Computed values

Y6C2N (C2/m)
functional: DFT (r2SCAN)
incompressibility: 69 GPa